TaNbO₄ [I4₁md] by DFT (PBE) -> electronic DOS in a window of about ±0.4 eV centered on the Fermi energy 0.434 states/eV per atom
InCuSe [Pma2] by rVV10 -> electronic DOS in a window of about ±0.4 eV centered on the Fermi energy 0.269 states/eV per atom
ZrNb₂N₃ [C2/m] by r2SCAN meta-GGA -> electronic DOS in a window of about ±0.4 eV centered on the Fermi energy 0.314 states/eV per atom
Hf₃Ti₄N₇ [R3̄m], at 4 GPa by SCAN -> electronic DOS in a window of about ±0.4 eV centered on the Fermi energy 0.355 states/eV per atom
VO₂(B) [C2/m], [010]–[001] shear strain: +3.6% by DFT (PBEsol) -> electronic DOS in a window of about ±0.4 eV centered on the Fermi energy 0.431 states/eV per atom, spin polarization near the Fermi level 82.17 %, highest spin moment of any atom 0.792 μ_B, strain energy per atom 2.918 meV atom⁻¹, σ_shear 2.346 GPa
CoNi3Si2 [P21/m], +1.2% biaxial strain in the (001) plane by DFT (PBEsol) -> electronic DOS in a window of about ±0.4 eV centered on the Fermi energy 0.519 states/eV per atom, strain energy per atom 3.088 meV atom⁻¹, mean in-plane stress σ_∥ (positive = tensile) 3.939 GPa
CaMn₂Pb₂ [I4/mmm], collinear AFM, moments changing sign from one (110) plane to the next by DFT-LDA -> electronic DOS in a window of about ±0.4 eV centered on the Fermi energy 0.797 states/eV per atom, highest spin moment of any atom 3.606 μ_B
TiW2NbS8 [P3m1], +2% biaxial strain in the (0001) plane by PBE+D3(BJ) -> electronic DOS in a window of about ±0.4 eV centered on the Fermi energy 0.314 states/eV per atom, strain energy per atom 10.79 meV atom⁻¹, mean in-plane stress σ_∥ (positive = tensile) 4.897 GPa
Ba₃Mn₂Se₈ [R3̄m] by r2SCAN meta-GGA -> electronic DOS in a window of about ±0.4 eV centered on the Fermi energy 0.356 states/eV per atom, spin polarization near the Fermi level 80.66 %, highest spin moment of any atom 2.259 μ_B
Si₈GeCSn₆ [Cm], uniaxial strain ∥ [001]: +2.4%, transverse dimensions constant by DFT (PBEsol) -> electronic DOS in a window of about ±0.4 eV centered on the Fermi energy 0.220 states/eV per atom
WTiV₂O₈ [C2/m], uniaxial strain ε = +3% along [100] by DFT (PBEsol) -> electronic DOS in a window of about ±0.4 eV centered on the Fermi energy 0.533 states/eV per atom, spin polarization near the Fermi level 66.81 %, highest spin moment of any atom 1.426 μ_B
YFe₂ [P6₃/mmc], in the ferromagnetic phase by WC -> electronic DOS in a window of about ±0.4 eV centered on the Fermi energy 1.079 states/eV per atom, spin polarization near the Fermi level -14.91 %, highest spin moment of any atom 1.697 μ_B [experiment: YFe2 (MgCu2 type, Fd-3m): ordered moment 1.77 μB (for Fe)]
NbMoPt₄Si₆ [Pm] by LAK -> electronic DOS in a window of about ±0.4 eV centered on the Fermi energy 0.212 states/eV per atom
Ba₃Ru₂O₇ [I4/mmm] by DFT (PBE) -> electronic DOS in a window of about ±0.4 eV centered on the Fermi energy 0.410 states/eV per atom, spin polarization near the Fermi level -25.33 %, highest spin moment of any atom 1.131 μ_B
W₃MoGeSi₇ [Imm2] by r2SCAN meta-GGA -> electronic DOS in a window of about ±0.4 eV centered on the Fermi energy 0.108 states/eV per atom
Fe₂PdZn [P4/mmm] by DFT (PBE) (remark: not the ground state; doubtful: the average over energy may be far from the value at the Fermi level itself, and can even change the other way) -> electronic DOS in a window of about ±0.4 eV centered on the Fermi energy 1.182 states/eV per atom
Pb₃CdSn₂S₆ [Cmmm] by MS2 -> electronic DOS in a window of about ±0.4 eV centered on the Fermi energy 0.033 states/eV per atom
Nb3Te4 [P63/m], -3% uniaxial strain along [1-100], other dimensions held by DFT (PBE) -> electronic DOS in a window of about ±0.4 eV centered on the Fermi energy 0.445 states/eV per atom, strain energy per atom 7.079 meV atom⁻¹, stress along the uniaxial loading direction (positive for tension) -2.919 GPa
Nb₃AsP₂ [Cm], under biaxial strain of +1% in the (010) plane by DFT (PBEsol) (remark: doubtful: the average over energy may be far from the value at the Fermi level itself, and can even change the other way) -> electronic DOS in a window of about ±0.4 eV centered on the Fermi energy 0.292 states/eV per atom
MoCr₃O₈ [P2/m], uniaxial strain ε = -0.8% along [001] by DFT (PBEsol) -> electronic DOS in a window of about ±0.4 eV centered on the Fermi energy 0.356 states/eV per atom, spin polarization near the Fermi level 56.04 %, highest spin moment of any atom 2.302 μ_B, strain energy per atom 0.361 meV atom⁻¹, stress along the uniaxial loading direction (positive for tension) -1.263 GPa
MnP-type IrSi [Pnma] by r2SCAN+rVV10 -> electronic DOS in a window of about ±0.4 eV centered on the Fermi energy 0.353 states/eV per atom
Mo₃SnSe₈ [Pmm2] by DFT (PBE) -> electronic DOS in a window of about ±0.4 eV centered on the Fermi energy 0.258 states/eV per atom
B2 MnPd by r2SCAN meta-GGA -> electronic DOS in a window of about ±0.4 eV centered on the Fermi energy 0.483 states/eV per atom, highest spin moment of any atom 4.180 μ_B [experiment: MnPd (P4/mmm): ordered moment 4.4 μB (for Mn, neutron diffraction)]
Ga₃Al₃N₃As₂P [P31m], under biaxial strain of -2.4% in the (0001) plane by r2SCAN meta-GGA -> electronic DOS in a window of about ±0.4 eV centered on the Fermi energy 0.098 states/eV per atom, strain energy per atom 12.91 meV atom⁻¹, mean in-plane stress σ_∥ (positive = tensile) -5.481 GPa
Au₃CuSn₄ [Pmma], uniaxial strain ε = +3% along [001] by revPBE -> electronic DOS in a window of about ±0.4 eV centered on the Fermi energy 0.361 states/eV per atom
TaNb2C3 [Cm] by r2SCAN meta-GGA -> electronic DOS in a window of about ±0.4 eV centered on the Fermi energy 0.394 states/eV per atom, ΔE relative to the C2/m ordered structure (44% unlike pairs) -0.124 meV atom⁻¹
LuFe6Ge3Si3 [P-6m2], +2.4% uniaxial strain along [0001] by vdW-DF-C09 -> electronic DOS in a window of about ±0.4 eV centered on the Fermi energy 0.786 states/eV per atom, spin polarization near the Fermi level -40.68 %, highest spin moment of any atom 1.337 μ_B
As₄SeO [Pc], at 4 GPa by PBEsol+D3(BJ) -> electronic DOS in a window of about ±0.4 eV centered on the Fermi energy 0.316 states/eV per atom
TiTaWN₃ [Pm] by r2SCAN meta-GGA -> electronic DOS in a window of about ±0.4 eV centered on the Fermi energy 0.178 states/eV per atom
HfVCo2Si2 [Pmc21] by DFT (PBE) -> electronic DOS in a window of about ±0.4 eV centered on the Fermi energy 0.746 states/eV per atom
CuS₂ [Pa3̄], uniaxial strain ε = -2% along [111] by DFT-LDA -> electronic DOS in a window of about ±0.4 eV centered on the Fermi energy 0.496 states/eV per atom
Hf₃Co₄Ni₂Si₆ [F222], under biaxial strain of +1% in the (001) plane by revTPSS -> electronic DOS in a window of about ±0.4 eV centered on the Fermi energy 0.615 states/eV per atom